amorphous multicomponent oxide with In, Ga and Zn cations in a mole ratio of 1:3:6, O atom (bonded to 1 Ga and 2 Zn; 2.99 Å from the defect) at an O vacancy (charge 0; the missing O was bonded to 1 Ga and 3 Zn; nearest metals Ga at 1.6 Å, Zn at 1.6 Å, Zn at 1.9 Å, Zn at 2.5 Å and Zn at 3.3 Å)
functional: r²SCAN
remark: not checked against measurements; a learned potential made the glass; with the core hole its sign may differ
initial-state ΔBE(O 1s) vs. the O mean in the defect-free film: -0.28 eV
initial-state O 1s core-level shift (CLS) from the same atom's binding energy in the pristine structure: 0.03 eV

corundum (Al2O3), substitutional N on the O site (N_{O}), charge 0, spin 1/2, about C2 symmetry, nucleus: Al with 5 O at 1.86 to 2.00 Å and 1 N at 1.89 Å, 1.89 Å from the atom with the most spin, mean of 2 alike
functional: HSE06
remark: the isotropic part lacks core polarization
a_iso(²⁷Al): -20.3 MHz
axial hyperfine coupling constant b of ²⁷Al with A∥ = a + 2b: 1.70 MHz